Simulation summary

At the r2SCAN+rVV10 level, NbRhSb in Pnma shows a density ρ of 9.98 g/cm^3, a formation energy with respect to competing phases of 191 meV atom⁻¹, a cohesive energy of 5.53 eV atom⁻¹ and an electronic density of states at the Fermi level N(E<sub>F</sub>) of 0.38 per eV per atom.
At the r2SCAN+rVV10 level, YbGeTe<sub>2</sub> in Fd-3m, no. 227 shows a density ρ of 7.19 g/cm^3 and a cohesive energy of 3.69 eV atom⁻¹.
At the r2SCAN+rVV10 level, InOCl in P4/nmm, no. 129 shows a density ρ of 4.02 g/cm^3 and a cohesive energy of 3.84 eV atom⁻¹. In experiments on InOCl (Pmmn), the density is 4.64 g/cm³.
According to r²SCAN, KBiO<sub>3</sub> in Pn-3, no. 201 has a density ρ of 5.83 g/cm^3, a formation energy with respect to competing phases of 6 meV atom⁻¹ and a cohesive energy of 3.61 eV atom⁻¹.